compound; space group; system; functional; field gradient Vzz at Ti [10²¹ V/m²]; asymmetry η of the gradient at Ti; quadrupole coupling of ⁴⁹Ti [MHz]; frequency of ⁴⁹Ti's highest NQR line [MHz]
Ba2TiTaS6; P-3m1; element: Ti; r2SCAN+rVV10 with spin-orbit coupling; -5.19; 0.00; 31.02; 6.65